Ba2SrGa2 [Immm] was studied in r2SCAN meta-GGA, where its Ba 5d PDOS at E_F (states/eV/Ba atom) equals 0.57, its Sr 4d PDOS at E_F (states/eV/Sr atom) equals 0.43, its Ga 4s PDOS at E_F (states/eV/Ga atom) equals 0.013 and its Ga 4p PDOS at E_F (states/eV/Ga atom) equals 0.47.
Within r2SCAN meta-GGA, Sc2WMoC3 [Cm, no. 8] (remark: metallic, and in good metals electrons carry most of the heat) is found to have a K/μ of 1.39, a speed of longitudinal sound waves of 6.74 km s⁻¹, a transverse sound velocity of 4.08 km s⁻¹, a Debye sound velocity v_D of 4.51 km s⁻¹, a T_Debye of 572 K and an amorphous limit of the lattice thermal conductivity of 1.5 W/m-K.
In experiments on PuBe13 (Fm-3c), the band gap is 0 eV (a metal, no gap). PuBe13 [Fm-3c] was studied in r2SCAN meta-GGA, where its calculated band-gap energy equals 0.00 eV.
Fe8Pt [I4/mmm, no. 139] was studied in r2SCAN meta-GGA, where its Pt local moment equals 0.55 Bohr magnetons.
Sr2PtAgIn4 [Amm2, no. 38] was studied in r2SCAN meta-GGA, where its volume equals 25.3 Å³ per atom.
Sc2CoPtGa4 [Amm2, no. 38] was studied in r2SCAN meta-GGA, where its average partial charge on scandium by Bader partitioning equals 1.59 e, its average partial charge on cobalt by Bader partitioning equals -0.85 e, its average partial charge on platinum by Bader partitioning equals -1.74 e and its average partial charge on gallium by Bader partitioning equals -0.15 e.
Within r2SCAN meta-GGA, YGa5Al [P4/mmm, no. 123] is found to have an energy width ΔE of the hyperbolic window of 0.00 eV and an absorptive part ε_2 of the interband dielectric function averaged from 800 to 2500 nm of 62.
Within r2SCAN meta-GGA, Ca3PtCu [Pmmn] is found to have a real dielectric function ε_1(633 nm) of -8.0 and an ε_2 at 633 nm of 9.2.
Within HSE06 hybrid DFT, C12H18O2S [P-1] is found to have a calculated minimum direct energy gap of 5.25 eV and a calculated SOC-corrected band gap of 5.22 eV.
Within r2SCAN shifted to the HSE06 gap, Ba6Y2Ti4O17 [P63/mmc, no. 194] is found to have a refractive index extrapolated to infinite wavelength of 1.98, a high-frequency relative permittivity of 3.93, a refractive index n (λ = 589 nm) of 2.02, a long-wavelength Δn of 0.051, a birefringence at 589 nm of 0.055 and an Abbe no. of 33.
Tl4Y3PaTe8 [R-3m, no. 166] was studied in r2SCAN+rVV10, where its Te 5p PDOS at E_F (states/eV/Te atom) equals 0.025.
Within r2SCAN meta-GGA, Cr4Mn [C2/m, no. 12] is found to have an elastic modulus c11 of 204 GPa, an elastic modulus c12 of 48.4 GPa, an elastic modulus c13 of 15.2 GPa, an elastic modulus c22 of 184 GPa, an elastic modulus c23 of 44.7 GPa and an elastic modulus c33 of 205 GPa.
Within r2SCAN meta-GGA, AgAu5Si [P4/mmm, no. 123] is found to have a density of states at the Fermi energy of 0.29 per eV per atom.
Rb4AgBr3 [Cmmm, no. 65] was studied in r2SCAN+rVV10, where its d_NN(Rb–Br) equals 3.40 Å and its d_NN(Rb–Ag) equals 3.50 Å.
Hf6CrAs2 [P-62m] was studied in r2SCAN with spin–orbit coupling, where its m_orb(Cr) for M ∥ b equals -0.106 Bohr magnetons and its orbital magnetic moment of chromium with spins along [210] equals -0.104 Bohr magnetons.
K3ScU2O9 [P-3m1, no. 164] was studied in r2SCAN meta-GGA, where its average partial charge on potassium by Bader partitioning equals 0.85 e, its average partial charge on scandium by Bader partitioning equals 2.14 e, its average partial charge on uranium by Bader partitioning equals 2.98 e and its average partial charge on oxygen by Bader partitioning equals -1.18 e.